First-principles data

A surface Al atom (bonded to 3 N, and to F of the adsorbate; 4.4 Å below the adsorbate-free surface's top heavy atom) beside reacted CF2 (split into C (on Al and N) and 2 × F (on Al)) on AlN(0001), with three F for every four top Al atoms (coverage 1.00 per nm²) was studied in PBEsol ΔSCF on r2SCAN+rVV10 geometries (remark: its lab check passed, but had no case like this; the slab has an unscreened polarization field; the slab's own field lowers the top's lines by roughly 0.55 eV against the substrate's; other products may be lower), where its core-level Al 2p3/2 binding-energy shift (relative to the substrate's own line) equals 0.66 eV.

Within RPBE//r2SCAN+rVV10, the etch step *ReF3 + *F → ReF4(g) (the Re is an adatom, and takes F from the terrace) on Re(0001) with its terrace covered by 3.8 F per nm² (1.05 nm² cell) (remark: not checked against measurements; a structure isn't fully relaxed; the path was followed in a higher electronic state) is found to have an activation barrier of 0.70 eV.

An O atom (in OH; bonded to H, and to Ge of the surface) of reacted atomic O (turned into OH (with H from the slab, on Ge)) on H-terminated Ge(100)-(2×1) (one H per dimer atom) (coverage 0.78 per nm²) was studied in r2SCAN ΔSCF on r2SCAN+rVV10 geometries (remark: not checked against measurements; other products may be lower), where its core-level O 1s binding-energy shift (relative to O bonded to 2 H in gaseous H2O) equals -3.95 eV, its initial-state part of the O 1s shift (relative to O bonded to 2 H in gaseous H2O) equals -0.05 eV and its final-state (screening) part of the O 1s shift (relative to O bonded to 2 H in gaseous H2O) equals -3.90 eV.

Within RPBE on r2SCAN geometries, tungsten diffusing by the vacancy mechanism in Ru$_{2}$Al$_{3}$ (space group No. 139) (on Al's site, paired with a vacancy of Al) (remark: not checked against measurements; activation energies built on it missed their lab check) is found to have a migration barrier (within the (001) plane) of 1.46 eV, a upper bound on the migration barrier (in all three dimensions) of 3.57 eV and a top of the highest hop in which the guest moves (above the lowest guest-vacancy pair) of 1.46 eV.

A cadmium interstitial defect (Cd$_{\mathrm{i}}$) in ZrN (space group No. 225) was studied in optB86b-vdW on r2SCAN geometries (remark: not checked against measurements; it pushes an atom of N off its site), where its solution energy (against bulk Cd) equals 11.43 eV.

Within r2SCAN+rVV10//rev-vdW-DF2, the reaction TaH3Cp2* → TaH3(Cp)* + (Cp)* on N-terminated ε-TaN(10-11) (remark: this method puts whole depositions too far uphill; an adsorbate's ring lies on the surface, and has nearly left its metal) is found to have a reaction energy (each species adsorbed separately) of -2.21 eV.

atomic N adsorbed on Si(111), with one F on each top Si atom (coverage 0.87 per nm²) was studied in r2SCAN+rVV10 (remark: an idealized termination; some Bader basins are ill defined), where its net Bader charge on the adsorbate equals -2.40 e.

Ca solute in ZrSi$_{2}$ (space group No. 63) (rich limits set by the pure elements or spontaneous vacancies, ignoring other compounds) was studied in r²SCAN (remark: this method missed its lab check), where its equilibrium activation energy of diffusion by Si vacancies, from its most stable site (Zr-rich) equals 0.80 eV and its equilibrium activation energy of diffusion by Si vacancies, from its most stable site (Si-rich) equals 3.92 eV.